When unstrained Pt3In (yixunite, Pm-3m) is measured, the density is 18.33 g/cm³ (given as specific gravity). r2SCAN gives tetragonal Pt3In (#139) (uniaxially strained by +2.4% along [110]) a cell parameter a of 4.127 Å, a c-axis lattice parameter of 7.699 Å, a mass density of 17.73 g/cm³, an avg. NN distance rNN of 2.822 Å, a minimum first-shell coordination distance d_min of In of 2.822 Å and a maximum first-shell In–neighbour separation r_max of 2.955 Å. r2SCAN predicts that rhombohedral Hf2ZrN2 (#160) (pressurized to 10 GPa) has a cell parameter a of 3.174 Å, a c-axis lattice parameter of 23.11 Å, a mass density of 11.76 g/cm³, an avg. NN distance rNN of 2.241 Å, a minimum first-shell coordination distance d_min of Zr of 2.297 Å and a maximum first-shell Zr–neighbour separation r_max of 2.297 Å.